DFT results

Task: estimate the r2SCAN result for the (110) surface of Zr2Ag3 (space group I4/mmm) (9.5 Å film).
Answer: mean distance to the nearest neighbour 2.858 Å, distance between the film's outermost nuclei 7.119 Å and shortest distance between two atoms 2.815 Å

Task: estimate the PBEsol result for a (110)-cut slab of CuTiZr (approximately 9 Å thick, with Li on the outermost Cu sites).
Answer: mean distance to the nearest neighbour 2.730 Å, height between the outermost atoms 9.145 Å and distance from a replaced site to the nearest atom of the rest of the film 3.058 Å

Q: What does r2SCAN give for a (101) slab of ZnIr2Sc3 (space group P4/mmm) (film 6.1 angstroms in thickness)?
A: The mean distance to the nearest neighbour is 2.615 Å, the distance between the film's outermost nuclei is 5.047 Å and the shortest distance between two atoms is 2.532 Å.

Q: What does PBEsol give for the (100) surface of Nd2Ni2Al (space group Immm) (4.1 Å film)?
A: The mean distance to the nearest neighbour is 2.516 Å and the distance between the film's outermost nuclei is 2.735 Å.

Q: What does PBEsol give for the (100) surface of BaFeCoP2 (space group I-4m2) (7.4 Å film)?
A: The mean distance to the nearest neighbour is 2.364 Å, the distance between the film's outermost nuclei is 6.048 Å and the shortest distance between two atoms is 2.111 Å.

Task: estimate the r2SCAN result for a (100) slab of orthorhombic perovskite lutetium cobalt oxide (film 8.1 angstroms in thickness).
Answer: mean distance to the nearest neighbour 1.933 Å, distance between the film's outermost nuclei 7.258 Å and shortest distance between two atoms 1.828 Å

Task: estimate the HSE06 result for the (110) surface of Lu2Zr2O7 (space group C2/m) (16.3 Å film).
Answer: mean distance to the nearest neighbour 2.001 Å, distance between the film's outermost nuclei 15.47 Å and shortest distance between two atoms 1.928 Å

Task: estimate the r2SCAN result for the (11-20) surface of Cd2Zn2S3Te (space group R3m) (4.0 Å film).
Answer: mean distance to the nearest neighbour 2.371 Å, distance between the film's outermost nuclei 3.355 Å and shortest distance between two atoms 2.244 Å

Task: estimate the r2SCAN result for a (10-11) slab of Al7Ta6 (space group R-3m) (film 13.1 angstroms in thickness).
Answer: mean distance to the nearest neighbour 2.640 Å, distance between the film's outermost nuclei 12.74 Å and shortest distance between two atoms 2.463 Å

Q: What does r2SCAN give for a (110) slab of Cu2AuRh (space group P4/mmm) (film 7.8 angstroms in thickness)?
A: The mean distance to the nearest neighbour is 2.567 Å, the distance between the film's outermost nuclei is 6.104 Å and the shortest distance between two atoms is 2.522 Å.

Q: What does r2SCAN give for a (11-20) slab of Sn6CuAu2Ni3 (space group P-31m) (film 10.6 angstroms in thickness)?
A: The mean distance to the nearest neighbour is 2.574 Å, the distance between the film's outermost nuclei is 9.336 Å and the shortest distance between two atoms is 2.520 Å.

Q: What does HSE06 give for the (010) surface of InAlPSb (space group Cc) (17.0 Å film)?
A: The mean distance to the nearest neighbour is 2.491 Å, the distance between the film's outermost nuclei is 15.72 Å and the shortest distance between two atoms is 2.338 Å.

Task: estimate the r2SCAN result for a (100) slab of RuHfPb2O6 (space group I4/m) (film 8.5 angstroms in thickness).
Answer: mean distance to the nearest neighbour 2.057 Å, distance between the film's outermost nuclei 8.197 Å and shortest distance between two atoms 1.773 Å

Task: estimate the r2SCAN result for a (001) slab of Co2Fe2Mn (space group Fmmm) (film 9.9 angstroms in thickness).
Answer: mean distance to the nearest neighbour 2.405 Å, distance between the film's outermost nuclei 8.049 Å and shortest distance between two atoms 2.381 Å

Q: What does r2SCAN give for a (101) slab of PdNb (space group P4/mmm) (film 13.8 angstroms in thickness)?
A: The mean distance to the nearest neighbour is 2.763 Å, the distance between the film's outermost nuclei is 11.54 Å and the shortest distance between two atoms is 2.737 Å.

Task: estimate the r2SCAN result for the (110) surface of C49 TiSi2 (space group Cmcm) (6.8 Å film).
Answer: mean distance to the nearest neighbour 2.454 Å, distance between the film's outermost nuclei 5.705 Å and shortest distance between two atoms 2.374 Å